Calculated properties

OFR2 predicts that RbK2Cu3P2 (space group #166) (remark: doubtful) has an electron effective mass of 0.38 m_0. r2SCAN gives Ba3Sr3S2Se4 (space group Cm) (remark: doubtful) an electron effective mass of 0.42 m_0. r2SCAN gives Mg4OTe3 (space group #160) an electron effective mass of 0.27 m_0. PBEsol predicts that Li2Al2Te3Se (space group #5) has an electron effective mass of 0.36 m_0. N12 predicts that SnHfSi2O8 (space group #10) has an electron effective mass of 0.62 m_0. PBEsol gives BaIn2O4 (space group #227) an electron effective mass of 0.30 m_0. LDA predicts that AgIn2AlF6 (space group #225) has an electron effective mass of 0.56 m_0. r2SCAN predicts that Cs2CaClI3 (space group #71) has an electron effective mass of 0.58 m_0. HSE06 gives CsYIn2Cl6 (space group #146) an electron effective mass of 1.11 m_0. r2SCAN+D3(BJ) predicts that LuNbO4 (space group P4/nbm) has an electron effective mass of 3.23 m_0. r2SCAN gives MgGeF6 (space group Fm-3m) an electron effective mass of 0.60 m_0. r2SCAN gives CsScS2 (space group #166) an electron effective mass of 0.55 m_0. HSE06 predicts that ScBiO4 (space group P2/c) has an electron effective mass of 0.41 m_0. r2SCAN gives BeZn4S4Se (space group #160) an electron effective mass of 0.21 m_0. r2SCAN-L predicts that LaLuS2F2 (space group C2/m) has an electron effective mass of 0.49 m_0. r2SCAN gives Na2CuNbS4 (space group #121) (remark: doubtful) an electron effective mass of 0.87 m_0. HSE06 gives Cs4InF5 (space group #79) an electron effective mass of 0.91 m_0. r2SCAN+D3(BJ) predicts that Li2H4O2BrI (space group #25) has an electron effective mass of 0.38 m_0. r2SCAN gives MgCdPb2P4 (space group I-4) an electron effective mass of 0.04 m_0. r2SCAN gives NaLiSc2Se4 (space group I-4) an electron effective mass of 1.47 m_0. PBEsol gives Na2In2TeSe3 (space group #5) an electron effective mass of 0.19 m_0. HISS+SOC predicts that In3GaAsPSb2 (space group #8) has an electron effective mass of 0.05 m_0. HSE06 gives MgBe2ZnSe4 (space group #111) an electron effective mass of 0.23 m_0. r2SCAN+D3(BJ) predicts that Bi4S3SeTe2 (space group #160) has an electron effective mass of 0.37 m_0.